Computed values

Q: What does HISS give for interstitial O near the orthorhombic Hf0.5Zr0.5O2(100)/amorphous SiO2 interface (4.8 Å into the amorphous SiO2 from interface 1, bonded to 2 Si at charge 0, bonded to 2 Si at charge -2) (remark: one site in one model; a metastable level in HSE06; the defect moves or rebonds away from this site; its depth differs with its charge; the same calculation in HSE06 missed its lab check)?
A: The transition level above valence band of orthorhombic Hf0.5Zr0.5O2 (0/-1) is 4.09 eV and the transition level above valence band of orthorhombic Hf0.5Zr0.5O2 (-1/-2) is 3.73 eV.